Fd-3m La2Sn2O7 (100)/P4_2/nmc ZrO2 (001) junction by r2SCAN+rVV10 with HSE06 band edges -> valence offset (film less substrate) -1.01 eV, conduction offset (film less substrate) -2.26 eV
F-43m BeTe (100)/I-42d CuInTe2 (001) junction by r2SCAN+rVV10 with HSE06 band edges -> valence offset (film less substrate) -0.24 eV, conduction offset (film less substrate) 1.31 eV
I-42d CdGeAs2(100) on F-43m InP(100), fit 2 by r2SCAN+rVV10 with HSE06 band edges (remark: not checked against measurements) -> valence offset (film less substrate) 0.53 eV, conduction offset (film less substrate) -0.40 eV
Im-3 IrP3 (100)/R-3m LiCoO2 (10-14) junction by r2SCAN+rVV10 with HSE06 band edges -> valence offset (film less substrate) 2.49 eV, conduction offset (film less substrate) -1.07 eV